Computed values

- LiNa$_2$AgI$_4$ (lithium sodium silver iodide) in I-42m, #121: LDA (remark: doubtful: it includes the strain energy of another functional's geometry) mixing energy relative to LiAg$_3$I$_4$ and LiNa$_3$I$_4$ in the I-42m structure 7.541 meV atom⁻¹